At the r2SCAN+SOC level, FrBiF6 (space group R-3, rhombohedral) shows a conduction-band effective mass of 1.07 mₑ. According to r2SCAN+rVV10, Pb3SnTe4 (space group R-3m, rhombohedral) (remark: doubtful) has a conduction-band effective mass of 0.15 mₑ.